With HSE06 ΔSCF on r2SCAN+rVV10 geometries, we obtain for an N atom (in C8H21N2Si; bonded to 2 C and Si) of reacted SiH2(NEt2)2 (split into C8H21N2Si (on N and Si) and H (on Si)) on bare β-Si3N4(0001) (coverage 0.67 per nm²) (remark: its lab check passed, but had no case like this; the surface is metastable, as it has a lower form; other products may be lower) a N 1s BE (vs. E_vac of the adsorbate-free surface, one-point calibration to experiment) of 404.60 eV and a XPS chemical shift of N 1s from the substrate component of 1.95 eV.